First-principles data

amorphous In-Ga oxide (In:Ga = 1:1), Ga atom (bonded to 4 O; 3.54 Å from the defect) at an O vacancy holding one H (charge +1; as H on metal; the missing O was bonded to 3 In; nearest metals In at 2.0 Å, In at 2.2 Å, In at 2.5 Å, Ga at 3.4 Å and In at 3.4 Å)
functional: r2SCAN meta-GGA
remark: not checked against measurements; a learned potential made the glass; without the cell's charged background, about 0.2 eV higher per unit of positive charge; with the core hole its sign may differ
initial-state Ga 1s binding-energy shift (relative to its element's mean in the defect-free film): 0.08 eV
initial-state Ga 1s binding-energy shift (relative to the same atom without the defect): 0.26 eV

a-InGaZnO₄ (cooling rate 3 K/ps), Ga atom (bonded to 4 O; 3.18 Å from the defect) at an O vacancy holding one H (charge -1; as H on metal; the missing O was bonded to 2 Ga and 2 Zn; nearest metals Zn at 1.3 Å, Zn at 1.6 Å, Ga at 2.3 Å, In at 2.8 Å and Ga at 3.2 Å)
functional: r2SCAN meta-GGA
remark: not checked against measurements; a learned potential made the glass; it may ionize in a larger cell; metals trap two of the electrons, and in HSE06 such forms are almost never as stable as charge +1; without the cell's charged background, about 0.2 eV higher per unit of positive charge; with the core hole its sign may differ
initial-state Ga 1s binding-energy shift (relative to its element's mean in the defect-free film): -0.23 eV
initial-state Ga 1s binding-energy shift (relative to the same atom without the defect): -0.27 eV

amorphous In-Ga-Zn-O (In:Ga:Zn = 2:2:1), Ga atom (bonded to 4 O; 3.75 Å from the defect) at interstitial H (charge +1; as a hydroxyl; nearest metals Ga at 2.2 Å, Ga at 2.5 Å, Ga at 2.7 Å, In at 2.8 Å and Ga at 3.3 Å)
functional: r2SCAN meta-GGA
remark: not checked against measurements; a learned potential made the glass; without the cell's charged background, about 0.2 eV higher per unit of positive charge; with the core hole its sign may differ
initial-state Ga 1s binding-energy shift (relative to its element's mean in the defect-free film): 0.20 eV
initial-state Ga 1s binding-energy shift (relative to the same atom without the defect): -0.04 eV

amorphous In-Ga-Zn oxide (In:Ga:Zn = 2:1:1), Ga atom (bonded to 4 O; 3.77 Å from the defect) at an O vacancy holding one H (charge -1; as H on metal; the missing O was bonded to 2 In and 1 Ga; nearest metals In at 1.9 Å, Ga at 2.1 Å, In at 2.3 Å, Zn at 2.7 Å and Zn at 3.2 Å)
functional: r2SCAN meta-GGA
remark: not checked against measurements; a learned potential made the glass; it may ionize in a larger cell; metals trap two of the electrons, and in HSE06 such forms are almost never as stable as charge +1; without the cell's charged background, about 0.2 eV higher per unit of positive charge; with the core hole its sign may differ
initial-state Ga 1s binding-energy shift (relative to its element's mean in the defect-free film): 0.33 eV
initial-state Ga 1s binding-energy shift (relative to the same atom without the defect): 0.01 eV

amorphous Ga₂O₃, Ga atom (bonded to 4 O; to 5 O without the defect; 2.85 Å from the defect) at interstitial H (charge -1; as H on metal; nearest metals Ga at 1.6 Å, Ga at 1.9 Å, Ga at 2.8 Å, Ga at 2.9 Å and Ga at 2.9 Å)
functional: r2SCAN meta-GGA
remark: not checked against measurements; a learned potential made the glass; usually not the lowest form at this charge; without the cell's charged background, about 0.2 eV higher per unit of positive charge; with the core hole its sign may differ
initial-state Ga 1s binding-energy shift (relative to its element's mean in the defect-free film): -0.09 eV
initial-state Ga 1s binding-energy shift (relative to the same atom without the defect): 0.22 eV

amorphous In-Ga-Zn-O (In:Ga:Zn = 1:3:2), Ga atom (bonded to 4 O; 3.39 Å from the defect) at an O vacancy holding one H (charge -1; as H on metal; the missing O was bonded to 3 Ga; nearest metals Ga at 1.4 Å, In at 2.1 Å, Zn at 2.4 Å, Ga at 3.3 Å and Ga at 3.4 Å)
functional: r2SCAN meta-GGA
remark: not checked against measurements; a learned potential made the glass; metals trap two of the electrons, and in HSE06 such forms are almost never as stable as charge +1; without the cell's charged background, about 0.2 eV higher per unit of positive charge; with the core hole its sign may differ
initial-state Ga 1s binding-energy shift (relative to its element's mean in the defect-free film): -0.21 eV
initial-state Ga 1s binding-energy shift (relative to the same atom without the defect): -0.42 eV

a-Ga-Zn-O (cation ratio Ga:Zn = 5:1), Ga atom (with a share of the trapped electrons; neighbours O at 1.87, 1.91 and 1.97 Å; nearest metal Ga at 2.43 Å; 1.85 Å from the defect) at an O vacancy holding one H (charge -1; as H on metal; the missing O was bonded to 3 Ga; nearest metals Ga at 1.6 Å, Ga at 1.8 Å, Ga at 2.1 Å, Ga at 3.4 Å and Ga at 3.4 Å)
functional: r2SCAN meta-GGA
remark: not checked against measurements; a learned potential made the glass; metals trap two of the electrons, and in HSE06 such forms are almost never as stable as charge +1; without the cell's charged background, about 0.2 eV higher per unit of positive charge; with the core hole its sign may differ
initial-state Ga 1s binding-energy shift (relative to its element's mean in the defect-free film): -0.15 eV
initial-state Ga 1s binding-energy shift (relative to the same atom without the defect): -0.24 eV

a-Ga-Zn-O (cation ratio Ga:Zn = 1:1), Ga atom (bonded to 4 O; 3.86 Å from the defect) at interstitial H (charge -1; as a hydroxyl; nearest metals Ga at 2.4 Å, Zn at 2.4 Å, Zn at 2.7 Å, Zn at 3.1 Å and Zn at 3.2 Å)
functional: r2SCAN meta-GGA
remark: not checked against measurements; a learned potential made the glass; metals trap two of the electrons, and in HSE06 such forms are almost never as stable as charge +1; includes a lasting rearrangement of the glass; without the cell's charged background, about 0.2 eV higher per unit of positive charge; with the core hole its sign may differ
initial-state Ga 1s binding-energy shift (relative to its element's mean in the defect-free film): -0.24 eV
initial-state Ga 1s binding-energy shift (relative to the same atom without the defect): -0.04 eV

amorphous In-Ga-Zn-O (In:Ga:Zn = 1:2:1), Ga atom (bonded to 4 O; 2.87 Å from the defect) at an O vacancy holding one H (charge +1; as H on metal; the missing O was bonded to 1 In, 2 Ga and 1 Zn; nearest metals Zn at 1.9 Å, In at 2.0 Å, Ga at 2.4 Å, Ga at 2.9 Å and Ga at 3.2 Å)
functional: r2SCAN meta-GGA
remark: not checked against measurements; a learned potential made the glass; includes a lasting rearrangement of the glass; without the cell's charged background, about 0.2 eV higher per unit of positive charge; with the core hole its sign may differ
initial-state Ga 1s binding-energy shift (relative to its element's mean in the defect-free film): -0.08 eV
initial-state Ga 1s binding-energy shift (relative to the same atom without the defect): 0.12 eV

a-Ga-Zn-O (cation ratio Ga:Zn = 2:1), Ga atom (with a share of the trapped electrons; neighbours O at 1.85, 1.87 and 1.98 Å; nearest metal Ga at 2.60 Å; 1.66 Å from the defect) at an O vacancy (charge 0; the missing O was bonded to 2 Ga and 1 Zn; nearest metals Ga at 1.5 Å, Ga at 1.7 Å, Zn at 2.2 Å, Ga at 3.2 Å and Ga at 3.3 Å)
functional: r2SCAN meta-GGA
remark: not checked against measurements; a learned potential made the glass; with the core hole its sign may differ
initial-state Ga 1s binding-energy shift (relative to its element's mean in the defect-free film): 0.15 eV
initial-state Ga 1s binding-energy shift (relative to the same atom without the defect): 0.14 eV

amorphous In-Ga-Zn oxide (In:Ga:Zn = 2:1:3), Ga atom (bonded to 4 O; 3.43 Å from the defect) at an O vacancy (charge +2; the missing O was bonded to 2 In, 1 Ga and 1 Zn; nearest metals In at 2.2 Å, Ga at 2.3 Å, In at 2.3 Å, Zn at 2.9 Å and Zn at 3.4 Å)
functional: r2SCAN meta-GGA
remark: not checked against measurements; a learned potential made the glass; includes a lasting rearrangement of the glass; without the cell's charged background, about 0.2 eV higher per unit of positive charge; with the core hole its sign may differ
initial-state Ga 1s binding-energy shift (relative to its element's mean in the defect-free film): 0.10 eV
initial-state Ga 1s binding-energy shift (relative to the same atom without the defect): 0.23 eV

a-In-Ga-O (cation ratio In:Ga = 1:5), Ga atom (bonded to 4 O; 1.62 Å from the defect) at an O vacancy holding one H (charge -1; as H on metal; the missing O was bonded to 3 Ga; nearest metals Ga at 1.6 Å, In at 1.8 Å, Ga at 2.1 Å, Ga at 3.1 Å and Ga at 3.4 Å)
functional: r2SCAN meta-GGA
remark: not checked against measurements; a learned potential made the glass; metals trap two of the electrons, and in HSE06 such forms are almost never as stable as charge +1; without the cell's charged background, about 0.2 eV higher per unit of positive charge; with the core hole its sign may differ
initial-state Ga 1s binding-energy shift (relative to its element's mean in the defect-free film): -0.08 eV
initial-state Ga 1s binding-energy shift (relative to the same atom without the defect): 0.02 eV